Simulation summary

(Ca, Mo) co-doped monoclinic ZrO2 (P21/c) with 3.12% Ca and 3.12% Mo on the cation sites, fully relaxed Zr30CaMoO64 supercell, one special quasi-random structure by HSE06 on r2SCAN+rVV10 geometries (remark: not checked against measurements) -> highest filled level relative to the polar Pca21 phase's (aligned at the anions) -0.03 eV, lowest empty level relative to the polar Pca21 phase's (aligned at the anions) -0.12 eV
antipolar o-HfO2 (Pbca) with 18.8% Al cation substitution compensated by 4.69% vacancies on the O sublattice, fully relaxed Hf26Al6O61 supercell, one special quasi-random structure by HSE06 on r2SCAN+rVV10 geometries (remark: not checked against measurements; the polar phase is strongly distorted) -> highest filled level relative to the polar Pca21 phase's (aligned at the anions) -0.06 eV, lowest empty level relative to the polar Pca21 phase's (aligned at the anions) 0.12 eV
O-deficient, La-doped monoclinic Hf0.5Zr0.5O2 (P21/c), 6.25% of cation sites holding La and 1.56% of O sites empty for charge neutrality, fully relaxed Hf15Zr15La2O63 supercell, one special quasi-random structure by HSE06 on r2SCAN+rVV10 geometries (remark: not checked against measurements) -> highest filled level relative to the polar Pca21 phase's (aligned at the anions) -0.01 eV, lowest empty level relative to the polar Pca21 phase's (aligned at the anions) 0.01 eV
monoclinic (P21/c) Hf0.5Zr0.5O2 with La on 6.25% of the cation sites, Al on 6.25% of the cation sites and compensating vacancies on 3.12% of the O sites, stress-free, one quasi-random Hf14Zr14La2Al2O62 cell by HSE06 on r2SCAN+rVV10 geometries (remark: not checked against measurements; the polar phase is strongly distorted) -> highest filled level relative to the polar Pca21 phase's (aligned at the anions) -0.13 eV, lowest empty level relative to the polar Pca21 phase's (aligned at the anions) 0.12 eV